Simulation summary

According to RPBE, tetragonal Ca2Pb3SbSn2 in P-4m2 has an electronic DOS in a window of about ±0.4 eV centered on the Fermi energy of 0.489 states/eV per atom.
At the DFT (PBE) level, neutral F at an interstitial site in rhombohedral Sb2SiZn in R3m (28-atom host supercell) shows an electronic DOS in a window of about ±0.4 eV centered on the Fermi energy of 0.209 states/eV per atom.
According to DFT (PBE), monoclinic Re2S4Se3TeW2 in Pm has an electronic DOS in a window of about ±0.4 eV centered on the Fermi energy of 0.392 states/eV per atom.
At the DFT (PBEsol) level, Cs3Y3N2 in P-62m shows an electronic DOS in a window of about ±0.4 eV centered on the Fermi energy of 0.985 states/eV per atom.
At the DFT (PBEsol) level, tetragonal MoNTa in P4/nmm shows an electronic DOS in a window of about ±0.4 eV centered on the Fermi energy of 0.284 states/eV per atom.
At the vdW-DF-cx level, PtTe2 in P-3m1 (remark: doubtful) shows an electronic DOS in a window of about ±0.4 eV centered on the Fermi energy of 0.381 states/eV per atom.
According to r2SCAN+rVV10, orthorhombic AsNbPTa in Imm2 has an electronic DOS in a window of about ±0.4 eV centered on the Fermi energy of 0.208 states/eV per atom.
At the r2SCAN+D3(BJ)-ATM level, a neutral O-site vacancy (next to 2 Nb) in tetragonal NbO6Sr2Ti in P4/mmm (30-atom host supercell) shows an electronic DOS in a window of about ±0.4 eV centered on the Fermi energy of 0.252 states/eV per atom.
According to DFT (PBEsol), neutral O at an interstitial site in hexagonal Co6NbTa in P-6m2 (24-atom host supercell) has an electronic DOS in a window of about ±0.4 eV centered on the Fermi energy of 1.024 states/eV per atom.
At the DFT (PBEsol) level, W substituting for Ta in ZrTa2C3 in P-3m1 (1 in 8) shows an electronic DOS in a window of about ±0.4 eV centered on the Fermi energy of 0.309 states/eV per atom.
According to DFT (r2SCAN), Ti substituting for Ta (next to 4 Nb and 4 Ta) in cubic NbTa3 in Fm-3m (1/24 substitution) has an electronic DOS in a window of about ±0.4 eV centered on the Fermi energy of 1.288 states/eV per atom.
According to MS2, rhombohedral CuO2Zn in R3m has an electronic DOS in a window of about ±0.4 eV centered on the Fermi energy of 0.618 states/eV per atom.
According to DFT (PBE), a neutral Si vacancy in LaMnSi in P4/nmm (24-atom cell) has an electronic DOS in a window of about ±0.4 eV centered on the Fermi energy of 0.939 states/eV per atom, an electron spin polarization in an energy window around EF of -43.85 %, a net spin magnetic moment per cell of 16 μ_B and a max. atomic spin moment ms of 2.374 μ_B.
At the DFT (PBEsol) level, trigonal CN3Nb4 in P-3m1 shows an electronic DOS in a window of about ±0.4 eV centered on the Fermi energy of 0.296 states/eV per atom.
At the DFT (PBEsol) level, Ru7Au in C2/c (middle pair) shows an electronic DOS in a window of about ±0.4 eV centered on the Fermi energy of 0.964 states/eV per atom and a defect pairing energy (negative when pairing is favourable) of -0.136 eV.
At the DFT (PBEsol) level, Pb substituting for Nb in trigonal MoNbW in P3m1 (1/9 substitution) shows an electronic DOS in a window of about ±0.4 eV centered on the Fermi energy of 0.569 states/eV per atom.